First-principles data

Task: estimate the DFT (r2SCAN) result for Ti₂NbAl₅ in No. 139.
Answer: calculated VBM–CBM gap 0.0 eV

Q: What does hybrid DFT (HSE06) give for a (010)-cut slab of Ca₂AlSi (roughly 11 angstroms thick, using the ordered phase's crystallographic axes)?
A: The mean density of states in a window of roughly ±0.2 eV centred on EF is 0.306 states/eV per atom.

Q: What does DFT (r2SCAN) give for a Eu-for-La substitution in 3R-LaCuO₂ (doped with 12.5% europium)?
A: The calculated widest gap in the density of states around EF is 2.148 eV and the calculated E_LUMO − E_HOMO is 0.409 eV.

Q: What does DFT (PBEsol) give for the (1 0 0) TlInF₃ surface in No. 139 (slab thickness = 6.5 Å)?
A: The γ_surf is 0.3 J m⁻².

Q: What does hybrid DFT (HSE06) give for the (0 1 0) PbGe₂F₆ surface in No. 12 (slab thickness = 13.9 Å)?
A: The calculated VBM–CBM gap is 4.6 eV.

Q: What does DFT (r2SCAN) give for Y₅ScSb₆ in No. 12?
A: The mean density of states in a window of roughly ±0.4 eV centred on EF is 0.120 states/eV per atom.

Q: What does HISS give for a Pb-for-Nb substitution in Heusler NbRu₂Al (1-in-8 replacement)?
A: The mean density of states in a window of roughly ±0.4 eV centred on EF is 0.209 states/eV per atom.

Q: What does HSE06+D3(BJ) give for an ultrathin sheet of TiS₅ in No. 63 (layer count 1)?
A: The ΔHf is -0.7 eV per atom.

Task: estimate the DFT (r2SCAN) result for the (1 1 0) RhCo₂Ni surface in No. 99 (slab thickness = 5.4 Å).
Answer: net magnetic moment μ 1.5 μB/atom

Task: estimate the rev-vdW-DF2 result for Se₃S in No. 1.
Answer: calculated density 4.079 g/cm³, average distance from each atom to its closest neighbor 2.223 Å, mean Se–neighbor distance (2 nearest neighbors) 2.361 Å and mean S–neighbor distance (2 nearest neighbors) 2.266 Å

Q: What does PET-OMAD-S (machine-learned potential) give for a neutral vacancy on the N sublattice in GaAlNP in No. 156 (36-atom supercell, elemental reference states)?
A: The energy of formation is 2.4 eV.

Q: What does HISS give for the (101̄0) BaRh₂Sn surface in No. 194 (slab thickness = 11.8 Å) (remark: doubtful: it includes the strain energy of another functional's geometry)?
A: The γ_surf is 1.2 J m⁻².

Q: What does rVV10 give for a neutral vacancy on the In sublattice (site 2 of 6) in In₆SSe₈ in No. 8 (45-atom supercell)?
A: The mean density of states in a window of roughly ±0.4 eV centred on EF is 0.170 states/eV per atom.

Task: estimate the r2SCAN+rVV10 result for the (1 1 0) WRu₃CoSi₅ surface in No. 99 (slab thickness = 4.1 Å).
Answer: calculated VBM–CBM gap 0.0 eV

Q: What does DFT (r2SCAN) give for a Ta-for-Ir substitution in A15 Nb₃Ir (1-in-8 replacement)?
A: The mean density of states in a window of roughly ±0.4 eV centred on EF is 0.682 states/eV per atom.

Q: What does r2SCAN+SOC give for the (112̄0) VTa₂NbC₄ surface in No. 160 (slab thickness = 4.6 Å)?
A: The mean density of states in a window of roughly ±0.2 eV centred on EF is 0.474 states/eV per atom.

Task: estimate the HSE06+D3(BJ) result for a neutral S-on-Se antisite (site 3 of 3) in HfZrSSe3 in P-3m1 (48-atom cell, from the pure elements) (remark: doubtful: it includes the strain energy of another functional's geometry).
Answer: energy of formation -0.4 eV

Task: estimate the DFT (PBEsol) result for a neutral vacancy on the Ba sublattice in Ba₂Pt₆SnGe in No. 12 (30-atom supercell).
Answer: mean density of states in a window of roughly ±0.4 eV centred on EF 0.340 states/eV per atom

Task: estimate the DFT (PBEsol) result for InCrO₂ in No. 166 (remark: doubtful).
Answer: mean density of states in a window of roughly ±0.2 eV centred on EF 0.321 states/eV per atom

Q: What does DFT (r2SCAN) give for the (001) surface of ZnO2 in Pa-3 (7.3 Å film)?
A: The γ_surf is 0.8 J m⁻².

Task: estimate the DFT (PBEsol) result for a neutral In antisite on the Sc site (site 3 of 5) in Sc₅In₂GaN₈ in No. 8 (32-atom supercell, elemental reference states).
Answer: energy of formation 4.6 eV

Q: What does DFT (LDA) give for the (0 1 0) ordered Si₀.₅Ge₀.₅ surface in No. 11 (hydrogen-terminated film, 5.9 Å thick)?
A: The calculated Eg^dir is 1.414 eV.

Task: estimate the hybrid DFT (HSE06) result for the (1 0 0) ordered Cs₀.₂Rb₀.₈Br surface in No. 71 (slab thickness = 9.8 Å).
Answer: ionisation energy 6.2 eV

Task: estimate the r2SCAN+SOC result for the (0 1 0) La₅IrGa₂ surface in No. 55 (slab thickness = 18.1 Å) (remark: doubtful: it includes the strain energy of another functional's geometry).
Answer: γ_surf 0.8 J m⁻²